rev-vdW-DF2//r²SCAN+rVV10 run on clean W(110) surface, reaction Mo(CO)6 → Mo(CO)5* + CO* at a full inhibitor layer of iodoethane (bound by EtI → C2H4* + I* + ½ H2; 2.7 per nm²), less one molecule per cell,, 1.48 nm² cell (remark: not checked against measurements; other bonds change too; the inhibitors move aside, over an unknown barrier; the reference layer relaxed to a lower form) finished: E(adsorbed products) − E(separated reactants) = -3.61 eV
ωB97M-V//r²SCAN+rVV10 run on amorphous SiO2 surface bearing 4.1 OH groups per nm², reaction O-H* + (O)2TaCl3* → (O)3TaCl2* + HCl (later ligand exchange; following O-H* + TaCl5 → O-TaCl4* + HCl and then O-H* + O-TaCl4* → (O)2TaCl3* + HCl; the grafted Ta is bonded to two O of the surface), 1.45 nm² cell (remark: not checked against measurements; may be largely strain; one patch of a glass that a learned potential made) finished: reaction energy including product desorption = 0.89 eV, ΔE(ads. products), pre-desorption reaction energy = 0.62 eV, ΔE_des of the gaseous product = 0.27 eV
rev-vdW-DF2//r²SCAN+rVV10 run on amorphous Si3N4, surface groups: 4.3 NH2/nm² + 4.3 NH/nm², reaction Ru(tmm)(CO)3 → Ru(tmm)(CO)2* + CO (Ru(tmm)(CO)3 = tricarbonyl(trimethylenemethane)ruthenium) at a full inhibitor layer of hexafluoroacetylacetone (enol) (bound by Hhfac + NH2* → C5HO2F6* + NH3; 1.7 per nm²), less one molecule per cell,, 1.16 nm² cell (remark: not checked against measurements; its edge-sharing tetrahedra may be unusually reactive; one patch of a glass that a learned potential made; the slab has a lower form) finished: E(adsorbed products) − E(separated reactants) = 0.64 eV, reaction energy from the separated reactants to the separated products = 0.86 eV
RPBE//rev-vdW-DF2 run on cleavage of CCHCHCHC* into CHCHC* and CHC* on γ-TiAl(110) terminated by Al (remark: not checked against measurements) finished: reaction energy for separately adsorbed reactants and products = 0.70 eV